With r2SCAN+rVV10, we obtain for rhombohedral Sr2RhP (R3m) an interband ε_2 at 0.5 eV of 60, an interband ε_2 at 0.75 eV of 22, an interband ε_2 at 1 eV of 20, an interband ε_2 at 1.25 eV of 12, an interband ε_2 at 1.5 eV of 7.1 and an interband ε_2 at 2 eV of 5.0.
Calculations on orthorhombic MgAg2Ga4 (Imm2) with r2SCAN yield an interband ε_2 at 3 eV of 7.2 and an interband ε_2 at 5 eV of 3.6.
With r2SCAN, we obtain for tetragonal Y2Ir5AlB2 (P4/mbm) an interband ε_2 at 0.5 eV of 36, an interband ε_2 at 0.75 eV of 20, an interband ε_2 at 1 eV of 24, an interband ε_2 at 1.25 eV of 21, an interband ε_2 at 1.5 eV of 19 and an interband ε_2 at 2 eV of 21.
With r2SCAN, we obtain for orthorhombic Ti5WRu6 (Immm) an interband ε_2 at 0.5 eV of 71, an interband ε_2 at 0.75 eV of 40, an interband ε_2 at 1 eV of 23, an interband ε_2 at 1.25 eV of 20, an interband ε_2 at 1.5 eV of 23 and an interband ε_2 at 2 eV of 34.
With r2SCAN, we obtain for orthorhombic Sr3Ag4In4 (Immm) an interband ε_2 at 3 eV of 9.8 and an interband ε_2 at 5 eV of 3.2.
With r2SCAN, we obtain for cubic Ni6Cu2N (Fm-3m) an interband ε_2 at 0.5 eV of 137, an interband ε_2 at 0.75 eV of 53, an interband ε_2 at 1 eV of 35, an interband ε_2 at 1.25 eV of 23, an interband ε_2 at 1.5 eV of 21 and an interband ε_2 at 2 eV of 17.
Calculations on cubic Zr2CoRu (Fm-3m) with r2SCAN yield an interband ε_2 at 0.5 eV of 39, an interband ε_2 at 0.75 eV of 24, an interband ε_2 at 1 eV of 25, an interband ε_2 at 1.25 eV of 20, an interband ε_2 at 1.5 eV of 17 and an interband ε_2 at 2 eV of 17.
Calculations on tetragonal Sc5Cu4Au (P4/mmm) with r2SCAN yield an interband ε_2 at 3 eV of 7.9 and an interband ε_2 at 5 eV of 8.5.
With r2SCAN, we obtain for trigonal K2RhN2 (P-3m1) an interband ε_2 at 3 eV of 2.8 and an interband ε_2 at 5 eV of 1.6.
With r2SCAN, we obtain for tetragonal NiRu4Al5 (P4/mmm) an interband ε_2 at 0.5 eV of 64, an interband ε_2 at 0.75 eV of 30, an interband ε_2 at 1 eV of 16, an interband ε_2 at 1.25 eV of 9.9, an interband ε_2 at 1.5 eV of 6.8 and an interband ε_2 at 2 eV of 6.0.
With r2SCAN+U, we obtain for trigonal BiFeSbO6 (P312) an interband ε_2 at 3 eV of 2.5 and an interband ε_2 at 5 eV of 2.7.
With r2SCAN, we obtain for orthorhombic TaNiPt4 (Cmmm) an interband ε_2 at 3 eV of 26 and an interband ε_2 at 5 eV of 8.5.